Simulation summary

Calculations on CuHfGeAs (P4/nmm) with r2SCAN meta-GGA yield a net moment of 0.00 μB per atom.
With r²SCAN+U+rVV10, we obtain for CoSr2O3Cl (Cmme) a net moment of 0.00 μB per atom.
Calculations on Ni3Sc3Y2 (P4mm) with r2SCAN meta-GGA yield a net moment of 0.00 μB per atom.
Calculations on FeP3N6 (P63mc) with r²SCAN+rVV10 yield a net moment of 0.00 μB per atom.
With r2SCAN meta-GGA, we obtain for Cs35Au36 (Pmm2) a net moment of 0.00 μB per atom.
Calculations on Sn3TiSb5 (Pmmm) with r²SCAN+rVV10 yield a net moment of 0.00 μB per atom.
Calculations on LaScB6H24 (R32) with r²SCANh yield a net moment of 0.00 μB per atom.
With r2SCAN meta-GGA, we obtain for FeGeSi (P4/nmm) a net moment of 0.00 μB per atom.
Calculations on CoFeMn2 (C2/m) with r2SCAN meta-GGA yield a net moment of 0.00 μB per atom.
Calculations on In3O4 (C2/c) with r2SCAN meta-GGA yield a net moment of 0.00 μB per atom.
With r2SCAN meta-GGA, we obtain for HfScLaO5 (P21/c) a net moment of 0.00 μB per atom.
With r²SCAN+U+rVV10, we obtain for Mn3KO6 (Cmcm) a net moment of 0.00 μB per atom.
Calculations on GaS2 (C222) with r²SCAN+rVV10 yield a net moment of 0.00 μB per atom.
Calculations on Cu4Pd3Ni (Im-3m) with r2SCAN meta-GGA yield a net moment of 0.10 μB per atom.
Calculations on CrPt (P4/mmm) with DFT (PBEsol) yield a net moment of 0.00 μB per atom.
With r²SCAN+rVV10, we obtain for Zn2GaO6As (P21/m) a net moment of 0.00 μB per atom.
With r2SCAN meta-GGA, we obtain for TiTa2VCr5 (R-3m) a net moment of 0.00 μB per atom.
Calculations on ZnHgAs4 (Pc) with r²SCAN+rVV10 yield a net moment of 0.00 μB per atom.
Calculations on TiTl4O4 (P-1) with r²SCAN+rVV10 yield a net moment of 0.00 μB per atom.
Calculations on Cr(BF4)F (C2/c) with r²SCAN+U (remark: the magnetic order is undecided) yield a net moment of 0.57 μB per atom.
Calculations on CoFe3B3 (Pnma) with r2SCAN meta-GGA yield a net moment of 1.00 μB per atom.
Calculations on Cu5Si2S (C2/m) with r2SCAN meta-GGA yield a net moment of 0.00 μB per atom.
Calculations on Ta2Pb2O7 (Ima2) with r2SCAN meta-GGA yield a net moment of 0.00 μB per atom.
Calculations on AlNiSrSi2 (R-3m) with r2SCAN meta-GGA yield a net moment of 0.00 μB per atom.
Calculations on Mo8O21 (Pc) with r²SCAN+U yield a net moment of 0.00 μB per atom.
Calculations on Sn3Si (Im-3m) with r2SCAN meta-GGA yield a net moment of 0.00 μB per atom.
With r2SCAN meta-GGA, we obtain for Ga2Ge7 (P63/mmc) a net moment of 0.00 μB per atom.
With r²SCAN+rVV10, we obtain for Ga2Mg2PN5 (Pna21) a net moment of 0.00 μB per atom.
Calculations on V2LaLi2O6 (P4/mmm) with r2SCAN meta-GGA yield a net moment of 0.00 μB per atom.
With r2SCAN meta-GGA, we obtain for Hf2ZnO5 (Cmc21) a net moment of 0.00 μB per atom.
With r2SCAN meta-GGA, we obtain for BiCoO3 (Pnma) a net moment of 0.00 μB per atom.
With r²SCAN+U, we obtain for Fe4Pb3O9 (R-3) a net moment of 0.16 μB per atom.